| Crystal | System | Method | Remark | Result |
|---|---|---|---|---|
| amorphous InGaZnO_x (In/Ga/Zn molar ratio 1/3/6) | Ga atom (bonded to 5 O at 1.82 to 2.07 Å), pristine, quenched model 6 | r2SCAN with semicore states | such values missed their lab check; a learned potential made the glass | ⁷¹Ga C_Q -24.4 MHz |
| near-interface O vacancy with 2 N substituted for 2 O beside it, for amorphous SiO2 on amorphous InGaZnO4 | 0.3 Å into the a-SiO2 from interface 1 | HISS | one site in one model; shallow levels aren't counted; involves a charge at which two N have bonded as N2 or its anion; the defect moves or rebonds away from this site; includes a wider rearrangement of the stack | stable charge state at the a-InGaZnO4 VBM 6 e; equilibrium charge state at EF = EC in a-InGaZnO4 0.00 e |
| a-SiO2 surface with an areal OH density of 4.1 × 10¹⁴ cm⁻² | reaction O-H* + O-Ga(OH)2* → (O)2Ga(OH)* + H2O (condensation; following O-H* + GaMe3 → O-GaMe2* + CH4 and then O-GaMe2* + H2O → O-GaMe(OH)* + CH4 and then O-GaMe(OH)* + H2O → O-Ga(OH)2* + CH4; the grafted Ga is bonded to one O and one OH of the surface), slab area 1.45 nm² per cell | r2SCAN+rVV10 | not checked against measurements; one patch of a glass that a learned potential made | reaction barrier 0.40 eV; activation barrier for the reverse reaction, starting from the adsorbed products 0.75 eV; overall barrier for reaction and desorption, taken as the largest uphill energy difference from any earlier to any later state 1.08 eV |
| unsupported 6-cation-layer (001) slab cleaved from ferroelectric o-HfO2 (Pca21) | c as the polar axis, biaxial strain of -3%, no adsorbates, positive and negative faces defined by the unrelaxed slab's polarization | r2SCAN+rVV10 | not checked against measurements; the film left that phase as it relaxed, and what it became depends on the search | excess normal force per unit width per face along the 4.86 Å cell edge (positive in tension) 2.90 N/m; half the slab's total excess 2D stress perpendicular to the 4.86 Å lattice vector (tensile positive) 10.09 N/m; absolute in-plane excess shear stress per surface parallel to the 4.86 Å cell edge 5.46 N/m |
| amorphous InGaZnO_x (In/Ga/Zn molar ratio 2/1/3) | O atom (bonded to 1 In and 2 Zn; 3.11 Å from the defect) at interstitial H (charge -1; as H on metal; nearest metals Zn at 1.7 Å, Zn at 1.8 Å, Zn at 1.9 Å, Ga at 3.5 Å and In at 3.5 Å) | LAK on r2SCAN geometries | such values missed their lab check; a learned potential made the glass; usually not the lowest form at this charge; includes a lasting rearrangement of the glass | C_Q(¹⁷O) 4.01 MHz |
| rutile titanium dioxide | Ti-site Pd, charge -2, spin 1, about D2h symmetry, nucleus: O with 2 Ti at 1.86 Å and 1 Pd at 2.10 Å, 2.1 Å from the atom with the most spin, mean of 2 alike | r2SCAN on HSE06 geometries | in a test radical the isotropic part was over 25% off the all-electron value | ¹⁷O isotropic hyperfine coupling constant -36.0 MHz; axial component of the ¹⁷O hyperfine tensor, (A∥ − A_iso)/2 -3.47 MHz |
| argutite (germanium dioxide) | Ge-site Al paired with Ge-site Ga, charge -1, spin 1/2, about Cs symmetry, nucleus: O with 1 Ge at 1.95 Å, 1 Al at 1.98 Å and 1 Ga at 2.05 Å, with the most spin | HSE06 | - | ¹⁷O A-tensor eigenvalue of smallest magnitude 70.2 MHz; ¹⁷O principal hyperfine coupling constant (middle by magnitude) 72.5 MHz; largest-magnitude principal value of the ¹⁷O hyperfine tensor -305 MHz; core spin-polarisation contribution to A_iso(¹⁷O) 107 MHz |
| gas-phase dissociative ionization e⁻ + SbH(iPr)2 → SbH(iPr) + iPr⁺ + 2 e⁻ | - | ωB97M-V//ωB97X-D3(BJ) | not checked against measurements | thermochemical threshold at 0 K 9.41 eV |